formula	symmetry	system	method	ionization energy [eV]
rock-salt lead selenide	Fm3̄m, No. 225	(110) face, 13.1 Å thin film	PBE	4.70
ordered Sn₀.₂Ge₀.₈Se₀.₂Te₀.₈	R3m, No. 160	(112̄0) face, 4.2 Å thin film	PBE	4.49